Calculated properties

With DFT (r2SCAN), we obtain for CoPt15Se16 (cobalt platinum selenide) (Fmmm) a mean atomic volume of 21.5 Å3/atom.

With r²SCAN+U, we obtain for a neutral vanadium-site vacancy in Mn5V4O12 (manganese vanadium oxide) (C2/c) a change in net magnetic moment per vacancy of 1 μB.

With hybrid DFT (HSE06), we obtain for Sr5Bi2O2 (strontium bismuth oxide) (P4/mmm) a calculated min. direct gap of 1.19 eV.

Calculations on ThCu4Al8 (I4/mmm) with r²SCAN+rVV10 yield a mean atomic volume of 15.3 Å3/atom.

With r²SCAN+rVV10, we obtain for Sc7Sb2Te2 (Imm2) an enthalpy of formation of -0.94 eV/atom.

With r²SCAN+rVV10, we obtain for AgIn2AsSe2 (I-4m2) a bulk modulus B of 55 GPa.

With DFT (r2SCAN), we obtain for YRh3P2 (C2/m) a bulk modulus B of 188 GPa.

With r²SCAN+U, we obtain for sarcopside Fe3(PO4)2 (P21/c) a density of 3.91 g cm⁻³ and a decomposition energy (negative if stable) of -26 meV atom⁻¹. As measured, it has a density of 3.94 g/cm³ (sarcopside, calculated from X-ray cell).

With hybrid DFT (HSE06), we obtain for LiHgAsO4 (Cmcm) a calculated band gap E_g of 2.34 eV.

Calculations on MnPd5S (manganese palladium sulfide) (P4/mmm) with r²SCAN+rVV10 yield a maximum local magnetic moment of 4.29 μB, a net magnetization of 0.00 T, a modulus of the electron spin polarization P(E_F) of 0.00 % and an energy of the lowest non-ferromagnetic order relative to the ferromagnetic state of -8 meV per magnetic atom.

With DFT (r2SCAN), we obtain for La2ZnO4 (lanthanum zinc oxide) (Pnma) a mean atomic volume of 17.2 Å3/atom.

With DFT (r2SCAN), we obtain for the (301) surface of ScNb2Al4 (I4/mmm) an E_surf of 1.96 J/m^2.